Compound & Space group & System & Method & Mean distance from C to 3 B neighbours (for the defect's C, 64-site cell, one k-point) [Å] & Bond length Si-C (at the defect, 64-site cell, one k-point) [Å] & Net spin moment [μB] \\
\hline
cubic BAs & No. 216 & Si–C defect pair (SiB–CAs), charge state 0, C_3v symmetry & r2SCAN & 1.718 & 1.906 & 0 \\